Calculated properties

Task: estimate the RPBE//r2SCAN+rVV10 result for the reaction O-GaEt2* + O3 → O-GaEt(OOOEt)* (oxidant's insertion; following O-H* + GaEt3 → O-GaEt2* + C2H6; the grafted Ga is bonded to one O and one OH of the surface) on hydroxylated α-cristobalite SiO2(101) with 4.9 single silanols per nm² (1.63 nm² cell) (remark: not checked against measurements; a barrierless path may exist; a higher saddle may lie on the way; one determinant describes ozone poorly; the saddle covers only a later part of the step).
Answer: activation barrier relative to the start of the reaction pathway 0.05 eV and energy of the transition state above the separated reactants -0.32 eV